Calculated properties

formula; space group; system; theory; result
(110)-oriented Y3AlN surface; No. 63; 13.6 Å thick; DFT-HSE06; vacuum work function 2.82 eV
La4Ti3O12; R-3; Au substituting for Ti (site 1 of 2), 1 in 6; PET-OMat-S (machine-learned potential); ΔE_sub 10.15 eV